Calculated properties

Within PBEsol, a gallium-on-germanium substitution in Cu<sub>2</sub>GeTe<sub>3</sub> (space group Cc, no. 9) (1/6 substitution) is found to have an average DOS within approximately ±0.4 eV of the Fermi level of 0.257 states/eV per atom.